{"compound": "germanium telluride", "space_group": "R3m", "system": "polar rhombohedral structure, in tension along [0001], other stresses relaxed", "method": "GGA-PBEsol", "true tensile stress (at 1% tensile strain) [GPa]": 0.47, "true tensile stress (at 2.5% tensile strain) [GPa]": 1.05, "true tensile stress (at 5% tensile strain) [GPa]": 1.86, "true tensile stress (at 7.5% tensile strain) [GPa]": 2.48, "true tensile stress (at 10% tensile strain) [GPa]": 2.88, "true tensile stress (at 11.2% tensile strain) [GPa]": 3.01}
{"compound": "amorphous form of InGaZnO₄", "system": "In atom (bonded to 4 O at 2.03 to 2.09 Å), defect-free, quenched sample 5", "method": "r2SCAN with semicore states", "remark": "such values missed their lab check, which had only other elements; a learned potential made the glass", "quadrupole coupling C_Q of ¹¹⁵In [MHz]": 250}
{"compound": "bixbyite indium oxide", "space_group": "Ia3̄", "system": "Fe_{In}, charge +2, spin 3/2, on the In site with 6 O at a mean 2.18 Å, about S6 symmetry, nucleus: In with 6 O at 2.17 to 2.23 Å, 5.07 Å from the atom with the most spin, mean of 6 alike", "method": "HSE", "quadrupole coupling eQVzz/h of ¹¹⁵In [MHz]": 158, "field-gradient asymmetry η": 0.26, "net spin on the atom (in its Voronoi cell) [electrons]": 0.000}
{"compound": "the gas-phase dissociative ionization e⁻ + TaCl(NMe2) → Ta(NMe2)⁺ + Cl + 2 e⁻", "method": "B2GP-PLYP-D3(BJ)//ωB97X-D3(BJ)", "remark": "not checked against measurements; a ground state's spin is unsure", "thermochemical threshold energy at 0 K [eV]": 11.55}
{"compound": "the gas-phase reaction Fe(iPr-amd)3 → Fe(iPr-amd)2 + iPr-amd", "system": "iPr-amd: N,N'-diisopropylacetamidinato", "method": "a collision-limit estimate on ωB97M(2)//PBE0-D3(BJ)", "remark": "not checked against measurements; a ground state's spin is unsure", "log10 of an upper bound on the high-pressure rate constant in s⁻¹ (200 °C)": 2.7, "log10 of an upper bound on the high-pressure rate constant in s⁻¹ (300 °C)": 6.1, "log10 of an upper bound on the high-pressure rate constant in s⁻¹ (400 °C)": 8.5}
{"compound": "reaction Ir(acac)(CO)2* → Ir(CH3C(O)CC(CH3)O)(CO)2* + H* on Ir(111)", "system": "acac: acetylacetonate", "method": "r2SCAN+rVV10//rev-vdW-DF2", "remark": "the same calculation in rev-vdW-DF2 missed its lab check", "activation barrier from the adsorbed reactant [eV]": 0.99, "energy of the transition state relative to the gas-phase reactant [eV]": -2.58}
{"compound": "w-GaN:Lu with Lu at 8.33% of cation sites", "system": "stress-free, one quasi-random Ga44Lu4N48 cell, single domain", "method": "GGA-PBEsol", "remark": "the same calculation in r2SCAN+rVV10 missed its lab check", "piezoelectric constant d33 [pm/V]": 4.4, "piezoelectric constant d31 [pm/V]": -2.1, "piezoelectric constant d15 [pm/V]": -3.4, "piezoelectric constant d33,f of a clamped film (along c) [pm/V]": 3.04}
{"compound": "amorphous InGaO_x (In/Ga = 1/1)", "system": "O atom (bonded to 4 In; 3.27 Å from the defect) at interstitial H (charge -1; as a hydroxyl; nearest metals Ga at 2.5 Å, In at 2.6 Å, In at 2.8 Å, In at 2.9 Å and In at 3.0 Å)", "method": "LAK on r2SCAN geometries", "remark": "such values missed their lab check; a learned potential made the glass; metals trap two of the electrons, and in HSE06 such forms are almost never as stable as charge +1; includes a lasting rearrangement of the glass", "quadrupole coupling C_Q of ¹⁷O [MHz]": 2.18}
{"compound": "one absorbed water molecule (undissociated or split into a hydroxyl pair) in an amorphous oxide with cation ratio In:Ga:Zn = 2:1:1", "system": "at a site beside a void where it rests at charge 0 as two hydroxyls, with O bonded to Zn at 1.97 Å, Zn at 2.04 Å, Ga at 2.08 Å, and O bonded to Zn at 2.01 Å, In at 2.23 Å, In at 2.35 Å", "method": "HSE", "remark": "a learned potential made the glass; not checked against measurements, and a related check on crystals missed; one site in one model; includes a lasting rearrangement of the glass", "energy as two hydroxyls less that as the whole molecule [eV]": -1.08}
{"compound": "2H-tungsten diselenide", "space_group": "P6₃/mmc", "system": "Hᵢ–O_{Se} pair, 2H polytype, at the measured lattice, charge +1, atom: O with 1 H at 0.97 Å and 3 W at 2.19 Å, part of the defect", "method": "r2SCAN ΔSCF", "remark": "such values missed their lab check", "core-level O 1s binding-energy shift (relative to O on Se's site at charge 0) [eV]": 2.93, "initial-state part of the O 1s shift (relative to O on Se's site at charge 0) [eV]": 2.08, "final-state (screening) part of the O 1s shift (relative to O on Se's site at charge 0) [eV]": 0.85}
{"compound": "Al-doped tetragonal (P42/nmc) ZrO₂ with Al on 6.25% of cation sites and compensating vacancies on 1.56% of O sites", "system": "clamped to the polar phase's (111) plane at 0% biaxial strain, in its own lowest orientation, one quasi-random Zr30Al2O63 cell", "method": "r2SCAN+rVV10", "remark": "this method missed its lab check", "mean static permittivity (at fixed strain)": 41.8, "static permittivity normal to the film (at fixed strain, with its fourfold axis at about 55° to the film's normal)": 36.4, "lowest principal static permittivity (at fixed strain)": 19.0, "middle principal static permittivity (at fixed strain)": 46.1, "highest principal static permittivity (at fixed strain)": 60.3}
{"compound": "amorphous phase of In-Ga-Zn-O with 4:2:3 cation stoichiometry", "system": "O atom (bonded to 1 In, 1 Ga and 1 Zn; 2.83 Å from the defect) at interstitial H (charge -1; as H on metal; nearest metals In at 1.8 Å, Ga at 2.3 Å, Ga at 2.7 Å, Zn at 2.8 Å and Zn at 3.0 Å)", "method": "LAK on r2SCAN geometries", "remark": "such values missed their lab check; a learned potential made the glass; usually not the lowest form at this charge", "quadrupole coupling C_Q of ¹⁷O [MHz]": 4.73}
{"compound": "an isolated pair of neutral V and Tc atoms", "system": "lowest electronic state found, the interaction energy over the bare nuclei's repulsion", "method": "scalar-relativistic r2SCAN", "remark": "not checked against measurements", "screening function (0.25 Å apart)": 0.178, "screening function (0.3 Å apart)": 0.142, "screening function (0.35 Å apart)": 0.110, "screening function (0.4 Å apart)": 0.0878, "screening function (0.45 Å apart)": 0.0710, "screening function (0.5 Å apart)": 0.0579}
{"compound": "Al₄Ca", "space_group": "I4/mmm", "system": "anti-site disordering, long-range order parameter 0.00, where 1 is ordered and 0 random", "method": "GGA-PBEsol", "remark": "the lattice partly rebuilt itself on relaxing; a cell changed shape, which a film might not allow", "typical distance from Ca to the nearest Ca [Å]": 3.63, "typical distance from Ca to the nearest Al [Å]": 3.06, "typical distance from Al to the nearest Al [Å]": 2.67}
{"compound": "RuAl(110) (clean surface)", "system": "surface Ru atom (bonded to 6 Al and 4 Ru, and to Cl of the adsorbate; level with the adsorbate-free surface's top heavy atom; one of 2 alike) beside reacted SOCl2 (split into OS (on Al and Ru) and 2 × Cl (on Al and Ru)), coverage 1.00 per nm²", "method": "PBEsol ΔSCF on r2SCAN+rVV10 geometries", "remark": "its lab check passed, but had no case like this; its calibration, in a metal, may not carry over; other products may be lower", "core-level Ru 3d5/2 binding energy (from the Fermi level, calibrated to one measured line) [eV]": 278.66}
{"compound": "lanthanum-doped Hf₀.₅Zr₀.₅O₂ in the polar Pca2_1 phase, La on 6.25% of cation sites with compensating V_O on 1.56% of O sites", "system": "(001) film at +2% biaxial strain, one quasi-random Hf15Zr15La2O63 cell, single domain, axis 1 the long one and 3 along the polarization as counted from fluorite", "method": "GGA-PBEsol", "remark": "not checked against measurements", "piezoelectric constant d33,f of a clamped film (along its normal) [pm/V]": -6.55}
{"compound": "vapor-phase ligand metathesis of VOCl₃ with Si₂H₆ giving VH(O)Cl₂ and SiH₃SiH₂Cl", "method": "PBE0-D3(BJ)//ωB97X-D3(BJ)", "remark": "not checked against measurements", "activation enthalpy at 298 K (from separated reactants, singlet path) [kJ/mol]": 86.2}
{"compound": "a 5-layer stack of WS2 in AbA BcB CaC AbA BaB stacking", "system": "sites lettered from the bottom, anions in capitals", "method": "r2SCAN+rVV10", "remark": "not checked against measurements", "mean electrostatic potential at layer 2's atoms minus layer 1's (from the bottom) [mV]": -46.6, "electron transfer upward from layer 1 to layer 2 [×10¹² cm⁻²]": 1.65, "mean electrostatic potential at layer 3's atoms minus layer 2's (from the bottom) [mV]": -55.0, "electron transfer upward from layer 2 to layer 3 [×10¹² cm⁻²]": 1.70, "mean electrostatic potential at layer 4's atoms minus layer 3's (from the bottom) [mV]": -55.8, "electron transfer upward from layer 3 to layer 4 [×10¹² cm⁻²]": 1.70}
{"compound": "amorphous In-Ga-Zn oxide (In:Ga:Zn = 1:3:6)", "system": "O atom (bonded to 4 Zn; 3.58 Å from the defect) at interstitial H (charge -1; as a hydroxyl; nearest metals Ga at 2.4 Å, Zn at 2.5 Å, Zn at 2.6 Å, Zn at 2.7 Å and Ga at 2.9 Å)", "method": "r²SCAN", "remark": "not checked against measurements; a learned potential made the glass; metals trap two of the electrons, and in HSE06 such forms are almost never as stable as charge +1; includes a lasting rearrangement of the glass; without the cell's charged background, about 0.2 eV higher per unit of positive charge; with the core hole its sign may differ", "initial-state O 1s binding-energy shift (relative to its element's mean in the defect-free film) [eV]": 0.06, "initial-state O 1s binding-energy shift (relative to the same atom without the defect) [eV]": -0.10}
{"compound": "aluminum arsenide", "system": "Sb_{Al}, neutral, 1e20 defects/cm³", "method": "HSE06 (partly with r2SCAN force constants) + T-matrix and Boltzmann transport", "remark": "the same calculation in r2SCAN missed its lab check; from a small supercell, whose images affect the defect strongly; the force constants are rough", "mean phonon-defect scattering rate (0.5 THz) [ns⁻¹]": 0.40, "mean phonon-defect scattering rate (1 THz) [ns⁻¹]": 20, "mean phonon-defect scattering rate (1.5 THz) [ns⁻¹]": 280, "mean phonon-defect scattering rate (2 THz) [ns⁻¹]": 95, "mean phonon-defect scattering rate (3 THz) [ns⁻¹]": 79, "mean phonon-defect scattering rate (4 THz) [ns⁻¹]": 65}
{"compound": "gas-phase dissociative ionization e⁻ + TaCl4(OiPr) → TaCl3(OiPr) + Cl⁺ + 2 e⁻", "method": "PBE0-D3(BJ)//ωB97X-D3(BJ)", "remark": "not checked against measurements", "thermochemical threshold energy at 0 K [eV]": 16.90}
{"compound": "a shorted capacitor of wurtzite AlN (0001) between Nb(110) electrodes", "system": "8 cation planes thick, bcc Nb strained to fit the film, abrupt single-domain model, at the interface that the polarization points toward", "method": "r2SCAN+rVV10", "remark": "not checked against measurements", "areal density of contacts from the film's Al to the electrode's Nb [per nm²]": 34.5, "shortest length of contacts from the film's Al to the electrode's Nb [Å]": 2.90, "mean length of contacts from the film's Al to the electrode's Nb [Å]": 3.06}
{"compound": "the gas-phase dissociative ionization e⁻ + HfCl2(NEtMe) → HfCl(NEtMe)⁺ (rearranged) + Cl + 2 e⁻", "method": "PBE0-D3(BJ)//ωB97X-D3(BJ)", "remark": "not checked against measurements", "thermochemical threshold energy at 0 K [eV]": 11.29}
{"compound": "amorphous GaZnO_x (Ga/Zn = 1/1)", "system": "O atom (bonded to 2 Ga and 2 Zn; 3.07 Å from the defect) at an O vacancy (charge 0; the missing O was bonded to 1 Ga and 3 Zn; nearest metals Ga at 1.6 Å, Zn at 1.8 Å, Zn at 2.5 Å, Zn at 2.7 Å and Ga at 3.6 Å)", "method": "HSE06 on r2SCAN geometries", "remark": "such values missed their lab check; a learned potential made the glass", "quadrupole coupling C_Q of ¹⁷O [MHz]": 3.49}